Simulation summary

At the r2SCAN meta-GGA level, Hg as a dilute alloying solute in C4 Nb1 Zr3 (R-3m, #166) shows a Hg solution energy E<sub>sol</sub> of 4.61 eV, an enthalpy of solution of Hg at saturation of 4.61 eV and a ΔV<sub>rel</sub>(Hg) of 19.1 Å^3.